Computed values

Formula	Symmetry	Method	Calculated Eg [eV]
Sr2ZrSnO6	I4/m	rSCAN	4.73